Computed values

Compound & Space group & System & Theory & Net moment [μB per atom] \\
\hline
HfTi2VO8 & P2 & +1.6% biaxial strain in the (010) plane, other dimensions held & HSE06 & 0.08 \\